DFT results

[ωB97M-V//r²SCAN+rVV10] phenol adsorbed on bare α-Al2O3(0001), intact molecule, surface coverage 0.73 nm^-2: electronic adsorption energy ΔE_ads, exothermic negative = -1.86 eV
[RPA@PBEsol//r²SCAN+rVV10] AlMe2Cl adsorbed on fluorinated monoclinic HfO2(-111), with 18.3 F per nm², intact molecule, surface coverage 0.76 nm^-2 (remark: not checked against measurements; counts from the monomer, though the vapour can be largely dimers; the surface is metastable, as it has a lower form; a bond of the surface opens): electronic adsorption energy ΔE_ads, exothermic negative = -1.32 eV
[r²SCAN+rVV10//rev-vdW-DF2] SiH3CH2CHCH2 adsorbed on Si-terminated NiSi2(111) (remark: the same calculation in rev-vdW-DF2 missed its lab check): adsorbate binding energy (negative = attractive) = -1.22 eV, formation energy referenced to gas-phase CH4, SiH4 and H2 = 2.18 eV
[CCSD(T)-corrected RPA+rSE//r²SCAN+rVV10] HCl on an a-SiO2 slab with a surface density of 4.1 F per nm², intact molecule, surface coverage 0.69 nm^-2 (remark: not checked against measurements; one small patch, and a learned potential made the glass; the surface is metastable, as it has a lower form): electronic adsorption energy ΔE_ads, exothermic negative = -0.24 eV